gas-phase reaction SiH2Br2 + HF → SiH2FBr + HBr
functional: r²SCAN-D4//PBE0-D3(BJ)
remark: not checked against measurements; the barrier from the reactants' complex may be much higher
H_TS − ΣH(separated reactants) at 298 K, one step: 84.6 kJ mol⁻¹

gas-phase reaction Ga(OtBu)3 + HF → GaF(OtBu)2 + tBuOH
functional: r²SCAN-D4//ωB97M-V
remark: not checked against measurements; the saddle lies below the separated products; the reactants first form a complex; the barrier from the reactants' complex may be much higher
H_TS − ΣH(separated reactants) at 298 K, one step: -59.3 kJ mol⁻¹

gas-phase reaction Ni(dmap)2 + NH3 → Ni(NH2)(dmap) + Hdmap, dmap: 1-dimethylamino-2-propoxo
functional: r²SCAN-D4//ωB97M-V
remark: not checked against measurements; the saddle lies below the separated products; a ground state's spin is unsure; the products need a change of spin; the barrier from the reactants' complex may be much higher
H_TS − ΣH(separated reactants) at 298 K, one step: 69.2 kJ mol⁻¹

gas-phase reaction S(NEtMe)2 → S(NHMe)(NEtMe) + C2H4
functional: PBE0-D3(BJ)
remark: not checked against measurements
one-step activation enthalpy at 298 K: 276.0 kJ mol⁻¹
entropy change from reactants to transition state at 298 K and 1 bar, one step: -6 J/(mol K)

gas-phase reaction GaH2(NEtMe) → GaH2(NHMe) + C2H4
functional: ωB97M(2)//PBE0-D3(BJ)
remark: not checked against measurements
one-step activation enthalpy at 298 K: 305.9 kJ mol⁻¹

the gas-phase reaction Sn(iPr)(NMe2)3 → SnH(iPr)(NMe2)2 + MeN=CH2
functional: r²SCAN-D4//PBE0-D3(BJ)
remark: not checked against measurements
one-step activation enthalpy at 298 K: 213.0 kJ mol⁻¹

gas-phase reaction Rh(hfac)(CO)2 + H2 → RhH(CO)2 + Hhfac, hfac: hexafluoroacetylacetonato
functional: CCSD(T)//PBE0-D3(BJ)
remark: not checked against measurements; the saddle lies below the separated products; oxidative addition wasn't searched
H_TS − ΣH(separated reactants) at 298 K, one step: 113.5 kJ mol⁻¹

gas-phase reaction La(Me-amd)3 + H2O → La(OH)(Me-amd)2 + HMe-amd, Me-amd: N,N'-dimethylacetamidinato
functional: ωB97M(2)//PBE0-D3(BJ)
remark: not checked against measurements; the saddle lies below the separated products; the reactants first form a complex; the barrier from the reactants' complex may be much higher
H_TS − ΣH(separated reactants) at 298 K, one step: -65.2 kJ mol⁻¹

gas-phase reaction Si(NMe2)3(NEtMe) → Si(NHMe)(NMe2)3 + C2H4
functional: r²SCAN-D4//PBE0-D3(BJ)
remark: not checked against measurements
one-step activation enthalpy at 298 K: 274.3 kJ mol⁻¹

gas-phase reaction MoOF4 + Si(CH3)(OSiH3)3 → MoO(CH3)F3 + SiF(OSiH3)3, second reactant: a molecular model of a methyl; surface modeled: a low-k organosilicate
functional: PW6B95-D3(BJ)//ωB97X-D3(BJ) (ωB97X-V for some structures)
remark: not checked against measurements; another of the model's groups binds in the highest saddle, which may lie too low
ΔH‡ (298 K, singlet path, vs. separated reactants): 145.0 kJ mol⁻¹

gas-phase reaction MnCp2 + HF → MnCpF + CpH
functional: CCSD(T)//PBE0-D3(BJ)
remark: not checked against measurements; a ground state's spin is unsure; the reactants first form a complex; the barrier from the reactants' complex may be much higher
H_TS − ΣH(separated reactants) at 298 K, one step: 3.8 kJ mol⁻¹

gas-phase reaction TeH(SH) → Te + H2S
functional: CCSD(T)//PBE0-D3(BJ)
remark: not checked against measurements; the products need a change of spin
one-step activation enthalpy at 298 K: 136.3 kJ mol⁻¹